PBEsol predicts that cubic perovskite cesium tin iodide has a GH of 8.29 GPa, a VRH Young's modulus of 21.58 GPa, an elastic stiffness coefficient c11 of 44.93 GPa, an elastic stiffness coefficient c12 of 4.81 GPa and an elastic stiffness coefficient c44 of 4.14 GPa.
PBEsol gives GeSiO4 [C2, no. 5] (biaxial ε∥ = -3%, (001) plane) a calculated minimum vertical band gap of 4.396 eV.
PET-OMat-S (machine-learned potential) predicts that GeMg2Se3 [P-3m1, no. 164] has a ΔEf of -0.87 eV per atom.
PET-OMAD-S (machine-learned potential) predicts that TaAl [P4/mmm] has a volume of 16.3 A^3/atom.
HSEsol predicts that a sheet of GaSnSbS4 (remark: doubtful) has a conduction band minimum below the vacuum level of 4.56 eV.
PET-OMat-S (machine-learned potential) predicts that Fe2MnNi2 [I4mm, no. 107] has an elastic stiffness coefficient c44 of 107.2 GPa, a ν (Hill average) of 0.259, a polycrystalline longitudinal sound velocity of 5.149 km s⁻¹, a S-wave velocity of the polycrystalline material of 2.938 km s⁻¹ and a Debye temperature ΘD from the average sound velocity of 433.0 K.
LDA predicts that AgGaO2 [P4/mmm] has a ΔEf of -1.00 eV per atom.
PBE0@PBE gives GeBiSb3Te7 [P3m1, no. 156] (biaxial ε∥ = +1%, (0001) plane) (remark: doubtful: the step to a band edge, which was taken from another method's bands, may not hold here) a calculated minimum vertical band gap of 0.736 eV.
PBEsol predicts that tetragonal calcium titanate perovskite (-1% [110] uniaxial strain) (remark: doubtful) has an electron effective mass of 0.74 m0.
PBE+U gives FeNi6O8 [R-3m] a ΔEf of -1.25 eV per atom.
SevenNet-0 (machine-learned potential) predicts that Ta5ZrC3Si3 [Cm, no. 8] has a frequency of the lowest Γ-point optical mode (negative values denote imaginary frequencies) of 71.62 cm^-1.
PBEsol gives Y2ScInN4 [P2/m] (-0.8% biaxial strain in the (001) plane) (remark: doubtful) a static dielectric constant ε0 of 56.1.